{"compound": "Hf-Mn-Hg compound HfMn2Hg3", "space_group": "P4/mmm, no. 123", "method": "PBEsol", "mass per unit volume [g/cm3]": 13.73, "⟨d_NN⟩ [Å]": 2.826, "unit-cell parameter a [Å]": 3.253, "unit-cell edge length c [Å]": 10.17, "average distance from the Hg site to the atoms in its nearest-neighbour shell [Å]": 3.010}
{"compound": "Li3ReH6 (lithium rhenium hydride)", "space_group": "Fm-3m, no. 225", "method": "r²SCAN", "mass per unit volume [g/cm3]": 4.026, "⟨d_NN⟩ [Å]": 1.894, "unit-cell parameter a [Å]": 7.058, "average distance from the Li site to the atoms in its nearest-neighbour shell [Å]": 2.355}
{"compound": "LiAgHgSiS4", "space_group": "Pc, no. 7", "method": "PBEsol", "mass per unit volume [g/cm3]": 4.631, "⟨d_NN⟩ [Å]": 2.264, "unit-cell parameter a [Å]": 6.470, "b-axis length [Å]": 6.859, "unit-cell edge length c [Å]": 9.994, "angle β between the conventional lattice vectors a and c [degrees]": 130.3}
{"compound": "Lu3TiSn2N2 (lutetium titanium tin nitride)", "space_group": "P3m1, no. 156", "method": "r²SCAN", "mass per unit volume [g/cm3]": 9.823, "⟨d_NN⟩ [Å]": 2.471, "unit-cell parameter a [Å]": 3.352, "unit-cell edge length c [Å]": 14.56, "average of the 3 shortest interatomic distances from the Lu site [Å]": 2.318}
{"compound": "AgInP2SeS5", "space_group": "P1, no. 1", "method": "HSE06+D3", "mass per unit volume [g/cm3]": 3.843, "⟨d_NN⟩ [Å]": 2.160, "unit-cell parameter a [Å]": 6.199, "b-axis length [Å]": 6.239, "unit-cell edge length c [Å]": 7.008, "average of the 6 shortest interatomic distances from the In site [Å]": 2.668}
{"compound": "V-Al compound V2Al", "space_group": "I4/mcm, no. 140", "method": "PBEsol", "mass per unit volume [g/cm3]": 5.062, "⟨d_NN⟩ [Å]": 2.378, "unit-cell parameter a [Å]": 5.848, "unit-cell edge length c [Å]": 4.944, "minimum pair distance r_min around V sites [Å]": 2.331}
{"compound": "CuZnF5 (copper zinc fluoride)", "space_group": "C2/m, no. 12", "method": "PBEsol", "mass per unit volume [g/cm3]": 4.466, "⟨d_NN⟩ [Å]": 1.875, "unit-cell parameter a [Å]": 9.337, "b-axis length [Å]": 3.685, "unit-cell edge length c [Å]": 6.157, "angle β between the conventional lattice vectors a and c [degrees]": 128.2}
{"compound": "TaGaO2 (tantalum gallium oxide)", "space_group": "R-3m, no. 166", "method": "r²SCAN", "mass per unit volume [g/cm3]": 9.073, "⟨d_NN⟩ [Å]": 2.148, "unit-cell parameter a [Å]": 2.906, "unit-cell edge length c [Å]": 21.22, "average of the 6 shortest interatomic distances from the Ta site [Å]": 2.114}